With HSE06, we obtain for hexagonal V3ZnC2 (P6_3/mmc, no. 194) an elastic constant C33 of 321.6 GPa, an elastic constant C44 of 141.5 GPa, a Poisson's ratio (Hill average) of 0.208, a longitudinal speed of sound in a polycrystal of 8.037 km/s, a transverse speed of sound in a polycrystal of 4.878 km/s and an elastic Debye temperature of 727.1 K.
Calculations on tetragonal Ti2Pt2Ni2InAl (P-4m2, no. 115) with PBEsol yield an elastic constant C33 of 213.8 GPa, an elastic constant C44 of 74.74 GPa, a Poisson's ratio (Hill average) of 0.402, a longitudinal speed of sound in a polycrystal of 4.673 km/s, a transverse speed of sound in a polycrystal of 1.895 km/s and an elastic Debye temperature of 262.3 K.
With HSE06, we obtain for MgRh5 (R32) an elastic constant C33 of 395.5 GPa, an elastic constant C44 of 60.77 GPa, a Poisson's ratio (Hill average) of 0.331, a longitudinal speed of sound in a polycrystal of 5.648 km/s, a transverse speed of sound in a polycrystal of 2.838 km/s and an elastic Debye temperature of 394.9 K.
Calculations on tetragonal TiNi2P2 (I4/mmm, no. 139) with PBEsol yield an elastic constant C33 of 323.2 GPa, an elastic constant C44 of 22.26 GPa, a Drude plasma energy (mean over directions) of 3.180 eV, a Drude plasma energy (in the basal plane) of 3.272 eV, a Drude plasma energy (along c) of 2.988 eV and a resistivity times mean free path, ρλ (mean over directions) of 18.93 10⁻¹⁶ Ω m².
With LDA, we obtain for tetragonal LiCu2VS4 (P-42m, no. 111) an elastic constant C33 of 43.96 GPa, an elastic constant C44 of 4.33 GPa, a highest zone-centre vibration of the computed cell of 496.9 cm⁻¹ and a Poisson's ratio (Hill average) of 0.305.
With PBEsol, we obtain for tetragonal RbKTe (P4/nmm, no. 129) an elastic constant C33 of 27.03 GPa, an elastic constant C44 of 6.31 GPa, a Poisson's ratio (Hill average) of 0.288, a longitudinal speed of sound in a polycrystal of 2.607 km/s, a transverse speed of sound in a polycrystal of 1.423 km/s and an elastic Debye temperature of 134.9 K.
Calculations on tetragonal HfRuIrSi2 (I-4m2, no. 119) with HSE06 yield an elastic constant C33 of 402.9 GPa, an elastic constant C44 of 89.81 GPa, a Poisson's ratio (Hill average) of 0.290, a longitudinal speed of sound in a polycrystal of 5.697 km/s, a transverse speed of sound in a polycrystal of 3.099 km/s and an elastic Debye temperature of 415.3 K.
With LDA, we obtain for rhombohedral Rb3YI6 (R-3, no. 148) an elastic constant C33 of 13.49 GPa, an elastic constant C44 of 3.05 GPa, a Poisson's ratio (Hill average) of 0.395, a longitudinal speed of sound in a polycrystal of 2.133 km/s, a transverse speed of sound in a polycrystal of 0.890 km/s and an elastic Debye temperature of 84.58 K.
With r2SCAN, we obtain for CaLaLuZn (I4/mmm) an elastic constant C33 of 46.54 GPa, an elastic constant C44 of 24.25 GPa, a Poisson's ratio (Hill average) of 0.221, a longitudinal speed of sound in a polycrystal of 3.325 km/s, a transverse speed of sound in a polycrystal of 1.989 km/s and an elastic Debye temperature of 208.6 K.
With PBEsol, we obtain for hexagonal Pd2Au3In3 (P-62m, no. 189) an elastic constant C33 of 138.9 GPa, an elastic constant C44 of 49.83 GPa, a Poisson's ratio (Hill average) of 0.347, a longitudinal speed of sound in a polycrystal of 3.751 km/s, a transverse speed of sound in a polycrystal of 1.814 km/s and an elastic Debye temperature of 231.5 K.
With PBEsol, we obtain for NbNi2Si2 (I4/mmm) an elastic constant C33 of 333.1 GPa, an elastic constant C44 of 91.02 GPa, a Drude plasma energy (mean over directions) of 3.619 eV, a Drude plasma energy (in the basal plane) of 3.213 eV, a Drude plasma energy (along c) of 4.317 eV and a resistivity times mean free path, ρλ (mean over directions) of 14.01 10⁻¹⁶ Ω m².
With PBEsol, we obtain for tetragonal V3Mo2Rh (P4/mmm, no. 123) an elastic constant C33 of 419.9 GPa, an elastic constant C44 of 42.12 GPa, a Drude plasma energy (mean over directions) of 4.002 eV, a Drude plasma energy (in the basal plane) of 4.214 eV, a Drude plasma energy (along c) of 3.538 eV and a resistivity times mean free path, ρλ (mean over directions) of 11.57 10⁻¹⁶ Ω m².